| Compound | Space group | Theory | Compound formation energy from RPA total energies [eV/atom] | Cohesive energy E_coh from ACFDT-RPA [eV/atom] |
|---|---|---|---|---|
| anti-Ruddlesden–Popper Ca4As2O | No. 139 | the RPA on formation and cohesion (on r2SCAN's orbitals) | -1.88 | 3.93 |